Computed values

We ran PBE on the (001) surface of B20 PtAl (space group P213) (4.9 Å film) and found that its mean distance to the nearest neighbour is 2.522 Å, its distance between the film's outermost nuclei is 3.118 Å and its shortest distance between two atoms is 2.500 Å.

We ran PET-OMAD-S (machine-learned potential) on L10 PdAu and found that its elastic Debye temperature is 203.1 K.

We ran PBE on MoSi3C4 (space group P3m1) (remark: without LO-TO splitting) and found that its highest zone-center phonon is 818 cm⁻¹.

We ran vdW-DF-cx on neutral V_Sn in Sn₂GeSi₅ (space group Cmm2) (vs. pure elements, 32 atoms/cell) (remark: doubtful: it includes the strain energy of another functional's geometry) and found that its formation energy is 1.90 eV.

We ran PBE+D3 on chalcopyrite CuAlS₂ (remark: doubtful: it includes the strain energy of another functional's geometry) and found that its formation energy is -0.93 eV per atom.

We ran PBE on N substituting for C in Nb2C (space group P-3m1) (25% N) and found that its density of states within about 0.4 eV of the Fermi level is 0.457 states/eV per atom.

We ran PET-OMat-S+D3(BJ) (machine-learned potential) on BiSbTe₃ (space group C2/m) and found that its volume is 33.0 Å³ per atom.

We ran r2SCAN on NaLiGe4N6 (space group Cm) and found that its volume is 11.9 Å³ per atom.

When a (100) film of Pt2GeSi (about 8 Å thick ({110} on the underlying tetragonal axes), with Ta for the outermost Ge) is calculated with PW91, the density of states within about 0.2 eV of the Fermi level is 0.456 states/eV per atom.

When the (11-20) surface of Pb2SeTe (space group R-3m) (8.8 Å film) is calculated with LDA, the electron affinity is 4.12 eV.

When a nanosheet of alpha-GaGeTe (1 layer thick) is calculated with HSE06, the electron affinity is 3.77 eV.

When Sc₂AlGa₃N₆ (space group C2/m) is calculated with PBE, the hole mass (harmonic mean over directions) is 0.623 m_e.